cubic GaAs (No. 216), Al on Ga's site at the Ga core of the 90° Shockley partial, Burgers vector 1/6⟨112⟩, line along ⟨110⟩, glide plane (111), core structure: glide set, with the double-period reconstruction, one defect per 16.0 Å of line by r2SCAN meta-GGA (remark: this method missed its lab check in Si) -> binding energy to the dislocation (positive if they attract, Fermi level 0.21 eV above the valence band) 0.04 eV, binding energy to the dislocation (positive if they attract, Fermi level 0.82 eV above the valence band) 0.03 eV
cubic AlAs (No. 216), In on Al's site at the Al core of the 90° Shockley partial, Burgers vector 1/6⟨112⟩, line along ⟨110⟩, glide plane (111), core structure: glide set, with the double-period reconstruction, one defect per 16.1 Å of line by HSE06 on r2SCAN geometries (remark: the same calculation in r2SCAN missed its lab check in Si) -> binding energy to the dislocation (positive if they attract, charge 0) 0.30 eV
hexagonal GaN (No. 186), Ge on Ga's site at the perfect basal screw dislocation, Burgers vector 1/3⟨11-20⟩, line along ⟨11-20⟩, core structure: shuffle set, in the middle of a six-membered ring, one defect per 12.7 Å of line by dielectric-dependent r2SCAN hybrid on r2SCAN geometries (remark: the same calculation in r2SCAN missed its lab check in Si) -> binding energy to the dislocation (positive if they attract, charge +1) 0.10 eV
cubic GaP (No. 216), O on P's site at the Ga core of the Lomer edge dislocation, Burgers vector 1/2⟨110⟩, line along ⟨110⟩, glide plane (001), core structure: 5/7 ring, one defect per 15.4 Å of line by HSE06 on r2SCAN geometries (remark: the same calculation in r2SCAN missed its lab check in Si; includes the potential of a charged line, which depends on the cell; the crystal between the cell's cores is strongly sheared) -> binding energy to the dislocation (positive if they attract, Fermi level 0.5 eV above the valence band) 1.90 eV, binding energy to the dislocation (positive if they attract, Fermi level 1.59 eV above the valence band) 1.58 eV
cubic CdTe (No. 216), N on Te's site at the Cd core of the 30° Shockley partial, Burgers vector 1/6⟨112⟩, line along ⟨110⟩, glide plane (111), core structure: glide set, unreconstructed, one defect per 18.5 Å of line by HSE06 on r2SCAN geometries (remark: the same calculation in r2SCAN missed its lab check in Si; includes the potential of a charged line, which depends on the cell) -> binding energy to the dislocation (positive if they attract, charge -1) 0.73 eV
cubic Ge (No. 227), In on Ge's site at the 30° Shockley partial, Burgers vector 1/6⟨112⟩, line along ⟨110⟩, glide plane (111), core structure: glide set, with its core atoms paired along the line, one defect per 16.1 Å of line by r2SCAN meta-GGA (remark: this method missed its lab check in Si) -> binding energy to the dislocation (positive if they attract, charge -1) 0.42 eV
cubic GaSb (No. 216), Ga vacancy at the Sb core of the 30° Shockley partial, Burgers vector 1/6⟨112⟩, line along ⟨110⟩, glide plane (111), core structure: glide set, with its core atoms paired along the line, one defect per 17.3 Å of line by r2SCAN meta-GGA (remark: this method missed its lab check in Si; includes the potential of a charged line, which depends on the cell) -> binding energy to the dislocation (positive if they attract, Fermi level at mid-gap, charge -2 at the core and -3 in the bulk) 0.99 eV, binding energy to the dislocation (positive if they attract, charge -1) 0.98 eV, binding energy to the dislocation (positive if they attract, charge -2) 0.92 eV, binding energy to the dislocation (positive if they attract, charge -3) 0.82 eV
cubic SiC (No. 216), N on C's site at the perfect screw dislocation, Burgers vector 1/2⟨110⟩, line along ⟨110⟩, core structure: glide set, reconstructed with a double period, one defect per 12.3 Å of line by r2SCAN meta-GGA (remark: this method missed its lab check in Si; for the charge and state that HSE06 prefers) -> binding energy to the dislocation (positive if they attract, Fermi level 0.28 eV above the valence band) 0.36 eV, binding energy to the dislocation (positive if they attract, Fermi level 1.72 eV above the valence band) 1.28 eV
cubic C (No. 227), O on C's site at the Frank partial of interstitial type, Burgers vector 1/3⟨111⟩, line along ⟨110⟩, fault plane (111), core structure: 5/7 ring, with every atom fourfold, one defect per 10.1 Å of line by HSE06 on r2SCAN geometries (remark: the same calculation in r2SCAN missed its lab check in Si) -> binding energy to the dislocation (positive if they attract, charge 0) 4.68 eV, binding energy to the dislocation (positive if they attract, charge +1) 4.15 eV, binding energy to the dislocation (positive if they attract, charge -1) 5.59 eV
cubic Si (No. 227), Cr on Si's site at the 90° Shockley partial, Burgers vector 1/6⟨112⟩, line along ⟨110⟩, glide plane (111), core structure: glide set, with the single-period reconstruction, one defect per 15.4 Å of line by HSE06 on r2SCAN geometries (remark: the same calculation in r2SCAN missed its lab check) -> binding energy to the dislocation (positive if they attract, Fermi level 0.1 eV above the valence band) 1.13 eV, binding energy to the dislocation (positive if they attract, Fermi level 0.98 eV above the valence band) 1.58 eV
InP (F-43m), Ni on In's site at the P core of the Lomer edge dislocation, Burgers vector 1/2⟨110⟩, line along ⟨110⟩, glide plane (001), core structure: 5/7 ring, one defect per 16.7 Å of line by r2SCAN meta-GGA (remark: this method missed its lab check in Si; includes the potential of a charged line, which depends on the cell; the crystal between the cell's cores is strongly sheared) -> binding energy to the dislocation (positive if they attract, charge -1) 0.89 eV
hexagonal Zr (No. 194), Si on Zr's site at the prismatic ⟨a⟩ edge dislocation, Burgers vector 1/3⟨11-20⟩, line along [0001], glide plane (1-100), one defect per 10.2 Å of line by r2SCAN on PBEsol geometries (remark: this method missed its lab check in other metals) -> binding energy to the dislocation (positive if they attract) 0.87 eV
cubic Au (No. 225), interstitial C at the 1/2⟨110⟩ 60° dislocation, Burgers vector 1/2⟨110⟩, line along ⟨110⟩, glide plane (111), one defect per 8.7 Å of line by r2SCAN on PBEsol geometries (remark: this method missed its lab check in other metals) -> binding energy to the dislocation (positive if they attract) 0.42 eV
hexagonal AlN (No. 186), C on Al's site at the threading mixed (a+c) dislocation, Burgers vector 1/3⟨11-23⟩, line along [0001], glide plane (1-100), lowest core structure found, one defect per 10.0 Å of line by HSE06 on r2SCAN geometries (remark: the same calculation in r2SCAN missed its lab check in Si; may not be converged with the cell's size) -> binding energy to the dislocation (positive if they attract, Fermi level 1.35 eV above the valence band) 4.40 eV, binding energy to the dislocation (positive if they attract, Fermi level 4.15 eV above the valence band) 5.15 eV
cubic BN (No. 216), Ga on B's site at the perfect screw dislocation, Burgers vector 1/2⟨110⟩, line along ⟨110⟩, lowest core structure found, one defect per 10.2 Å of line by r2SCAN meta-GGA (remark: this method missed its lab check in Si) -> binding energy to the dislocation (positive if they attract, charge 0) 1.06 eV
cubic AlP (No. 216), interstitial Zn at the Al core of the 30° Shockley partial, Burgers vector 1/6⟨112⟩, line along ⟨110⟩, glide plane (111), core structure: glide set, with its core atoms paired along the line, one defect per 15.5 Å of line by HSE06 on r2SCAN geometries (remark: the same calculation in r2SCAN missed its lab check in Si; includes the potential of a charged line, which depends on the cell) -> binding energy to the dislocation (positive if they attract, Fermi level 1.21 eV above the valence band) 1.22 eV, binding energy to the dislocation (positive if they attract, Fermi level 2.28 eV above the valence band) 1.29 eV
cubic Ta (No. 229), S on Ta's site at the 1/2⟨111⟩ 71° mixed dislocation, Burgers vector 1/2⟨111⟩, line along ⟨111⟩, glide plane (110), one defect per 8.5 Å of line by DFT (PBEsol) (remark: the same calculation in r2SCAN missed its lab check) -> binding energy to the dislocation (positive if they attract) 1.79 eV